Simulation summary

Within r²SCAN shifted to the HSE06 gap, TaTi₂K₃O₈ (space group P3̄m1) is found to have a refractive index at 589 nm (across c) of 1.87 and a refractive index at 589 nm (along c) of 1.99.
Within r²SCAN shifted to the HSE06 gap, CaB₄O₆F₂ (space group P1̄) is found to have a refractive index at 589 nm (perpendicular to the ab plane) of 1.45, a refractive index at 589 nm (at 11° from a) of 1.52 and a refractive index at 589 nm (at 18° from b) of 1.52.
brownmillerite In₂Sr₂O₅ was studied in r²SCAN shifted to the HSE06 gap, where its refractive index at 589 nm (along a) equals 1.99, its refractive index at 589 nm (along b) equals 1.95 and its refractive index at 589 nm (along c) equals 1.95.
C4H8N6O2 (space group P21/c) was studied in r²SCAN+rVV10 shifted to the HSE06 gap, where its refractive index at 589 nm (at 26° from a) equals 1.53, its refractive index at 589 nm (along b) equals 1.86 and its refractive index at 589 nm (at 39° from c) equals 1.90.
Within r²SCAN+rVV10 shifted to the HSE06 gap, ordered Cs₁.₅Rb₀.₅KBi (space group P3m1) is found to have a refractive index at 589 nm (across c) of 1.46 and a refractive index at 589 nm (along c) of 2.36.
Within r²SCAN shifted to the HSE06 gap, Na2MgUS4 (space group P2/m) is found to have a refractive index at 589 nm (at 37° from c) of 2.13, a refractive index at 589 nm (at 18° from a) of 2.28 and a refractive index at 589 nm (along b) of 2.47.
Within r²SCAN+rVV10 shifted to the HSE06 gap, Sr(OH)Cl·2H₂O (space group P4/nmm) is found to have a refractive index at 589 nm (across c) of 1.64 and a refractive index at 589 nm (along c) of 1.63.
Within r²SCAN+rVV10 shifted to the HSE06 gap, AuLaBaSe₃ (space group Cmcm) is found to have a refractive index at 589 nm (along a) of 3.00, a refractive index at 589 nm (along b) of 2.90 and a refractive index at 589 nm (along c) of 2.95.
BaBeO2 (space group P3121) was studied in r²SCAN shifted to the HSE06 gap, where its refractive index at 589 nm (across c) equals 1.86 and its refractive index at 589 nm (along c) equals 1.88.
Within r²SCAN shifted to the HSE06 gap, InAgCsF₆ (space group Imma) is found to have a refractive index at 589 nm (along a) of 1.99, a refractive index at 589 nm (along b) of 1.53 and a refractive index at 589 nm (along c) of 1.54.
KAmS₂O₈ (space group P1̄) was studied in r²SCAN shifted to the HSE06 gap, where its refractive index at 589 nm (at 28° from b) equals 1.65, its refractive index at 589 nm (at 50° from c) equals 1.67 and its refractive index at 589 nm (at 39° from a) equals 1.69.
Within r²SCAN shifted to the HSE06 gap, ordered ThTa₀.₅Nb₀.₅N₃ (space group P2₁/c) is found to have a refractive index at 589 nm (perpendicular to the ab plane) of 3.67, a refractive index at 589 nm (along b) of 3.90 and a refractive index at 589 nm (along a) of 4.28.